Computed values

Within PET-OMat-S (machine-learned potential), orthorhombic In2BN2P in Imm2, no. 44 is found to have a minimum optical phonon frequency ω_min at the Γ point (imaginary modes negative) of 106.1 1/cm.
Within PET-OMat-S (machine-learned potential), rhombohedral ZnCd4Se2Te3 in R3m, no. 160 is found to have an elastic constant C44 of 13.35 GPa, a VRH Poisson's ratio of 0.331, an aggregate compressional wave velocity V_P of 3.262 km s⁻¹, an aggregate shear-wave velocity V_S of 1.640 km s⁻¹ and a θ_D from the mean sound velocity of 171.7 K.
trigonal TiHfSe2Te2 in P-3m1, no. 164 (+1.5% uniaxial strain along [11-20]) was studied in DFT (LDA), where its N(E) within ~0.2 eV of E_F equals 0.433 states/eV per atom, its elastic strain energy equals 1.096 meV atom⁻¹ and its uniaxial stress (+ tensile, − compressive) equals 1.193 GPa.
tetragonal rubidium hydrogen sulfide in I4/m, no. 87 was studied in DFT-r2SCAN (remark: without LO-TO splitting), where its top zone-centre optical mode equals 2505 1/cm.